Computed values

Crystal  System  Theory  Remark  Fermi energy measured down from the top of the valence band in the dopant-free host with as many holes and a uniform neutralizing background [eV]
heavily Zn-doped GaAlAs2 (P-4m2) with 3.12% substitution on the Al sublattice (3.4×10²⁰ cm⁻³)  ordered alloy, periodic dopants in charge state q = 0, undoped lattice parameters from r2SCAN, w/o SOC  DFT (r2SCAN)  not checked against measurements  0.121